Computed values

r²SCAN+rVV10 run on uncovered (0001) face of ruthenium, surface Ru atom (bonded to H and 9 Ru, and to C and Si of the adsorbate; 0.1 Å above the adsorbate-free surface's top heavy atom; one of 2 alike) beside reacted SiHMe3 (split into C3H9Si (on Ru) and H (on Ru)), θ = 0.99 nm⁻² (remark: other products may be lower) finished: bond length Ru-H = 2.04 Å, shortest bond length Ru-Ru = 2.62 Å, longest bond length Ru-Ru = 2.74 Å, bond length Ru-C (to the adsorbate) = 2.50 Å, bond length Ru-Si (to the adsorbate) = 2.70 Å
one-shot HSE06 on r²SCAN+rVV10 orbitals and geometries run on unsupported 5-cation-layer (111) slab cleaved from ferroelectric o-Hf0.5Zr0.5O2 (Pca21), peroxo species formed by adding 1 O to each surface of a 45 Å² cell, c-axis polarization, Hf and Zr occupying alternate cation planes (remark: this method missed its lab check; the k-mesh can miss a band edge) finished: ionisation energy (from the bulk band edge, polarization's positive face) = 7.25 eV, ionisation energy (from the bulk band edge, polarization's negative face) = 9.14 eV
transition-state theory on CCSD(T)//PBE0-D3(BJ) run on gas-phase reaction Hf(tBu)Cl3 → HfHCl3 + Me2C=CH2 (remark: not checked against measurements) finished: log10 of the high-pressure rate constant in s⁻¹ (200 °C) = -1.6, log10 of the high-pressure rate constant in s⁻¹ (300 °C) = 1.0, log10 of the high-pressure rate constant in s⁻¹ (400 °C) = 2.9
harmonic transition-state theory on RPBE//rev-vdW-DF2 run on reaction Hdmap* → dmap* + H* on Si-terminated NiSi2(111), Hdmap: 1-dimethylamino-2-propanol, dmap: 1-dimethylamino-2-propoxide finished: log10 of the forward rate constant in s⁻¹ (200 °C) = 5.3, log10 of the forward rate constant in s⁻¹ (300 °C) = 6.4, log10 of the forward rate constant in s⁻¹ (400 °C) = 7.2, log10 of the backward rate constant in s⁻¹ (300 °C, per site at unit coverages) = -0.9, log10 of the reaction probability per collision from the gas (300 °C) = -12.9
optB86b-vdW on r²SCAN geometries run on titanium disilicide (TiSi2) (Fddd), Li_i (remark: not checked against measurements) finished: solution energy (against bulk Li) = 2.33 eV
LAK ΔSCF on r²SCAN geometries run on low-density non-crystalline InGaZnO4 (mass density 5.24 g/cm³), Ga atom (neighbours O at 1.89, 1.92 and 2.02 Å; H at 1.53 Å; nearest metal In at 3.04 Å; 1.53 Å from the defect) at interstitial H (charge -1; as H on metal; nearest metals Ga at 1.5 Å, Ga at 2.8 Å, Zn at 3.0 Å, Ga at 3.1 Å and Zn at 3.7 Å) (remark: not checked against measurements; a learned potential made the glass; usually not the lowest form at this charge; without the cell's charged background, about 0.2 eV higher per unit of positive charge) finished: core-level Ga 2p binding-energy shift (relative to its element's mean in the defect-free film) = 0.18 eV
LC-ωPBE-D3(BJ)/SMD//B3LYP-D4 run on OH⁻-induced rupture of the Si–O linkage of Si(CH3)3-OSi(CH3)3 in aqueous medium, 3 additional explicit H₂O, etchant at 1 mol L⁻¹, associative reaction path (remark: this method missed its lab check; the change with temperature is unreliable) finished: log10 of the Eyring rate per bond in s⁻¹ (80 °C, 1 mol/L of etchant) = -2.5
RPBE//rev-vdW-DF2 run on the reaction CHCO* → CHC* + O* on Ir(211) (remark: not checked against measurements) finished: reaction energy (each species adsorbed separately) = -0.64 eV